## antipolar orthorhombic (Pbca) Hf0.5Zr0.5O2 doped with 3.12 cat.% Sr, charge-compensated by oxygen vacancies on 1.56% of the O sites, zero stress, one Zr16Hf15SrO63 special quasirandom structure (SQS)
r²SCAN+rVV10 results
remark: not checked against measurements
relative energy with respect to the ferroelectric Pca2_1 phase: -16.1 meV per formula unit

## HfO2 in the orthorhombic Pbcn structure with 6.25% Er on the cation sublattice and 1.56% charge-compensating vacancies on the O sublattice, zero stress, one Hf30Er2O63 special quasirandom structure (SQS)
HSE06 on r²SCAN+rVV10 geometries results
remark: not checked against measurements
relative energy with respect to the ferroelectric Pca2_1 phase: 29.9 meV per formula unit